Within HSE06 defect energies in mass action, 4H-SiC, doped with 10^20.4 cm⁻³ Al, grown at 2200 °C with anion share 1 is found to have a log10 hole carrier concentration (cm-3) of 19.55, a log₁₀ solid solubility (cm⁻³) of 20.30 and a μ − μ_sat of 0.0991 eV.